{"formula": "Al3AsPSb", "sg": "C222_1", "xc": "PBEsol+D3", "remark": "doubtful: it includes the strain energy of another functional's geometry", "ΔE_mix vs. I-4m2 Al3As2Sb and I-4m2 Al3P2Sb [meV per atom]": 0.110}
{"formula": "Al6AsP3Sb2", "sg": "C2", "xc": "PBEsol+D3", "remark": "doubtful: it includes the strain energy of another functional's geometry", "ΔE_mix vs. I-4m2 Al3As2Sb and I-4m2 Al3P2Sb [meV per atom]": 1.758}